Computed values

[DD-PBE0 on HSE06 geometries] monoclinic hafnium oxide, (Oᵢ + Zr_Hf) complex, charge +1, spin 1/2, about C1 symmetry, nucleus: Zr with 8 O at 2.10 to 2.29 Å, part of the defect, 2.18 Å from the atom with the most spin (remark: this charge is never the stable one; the isotropic part is numerically unsure by about 3 MHz; the isotropic part lacks core polarization): isotropic hyperfine parameter a for zirconium-91 = 9.21 MHz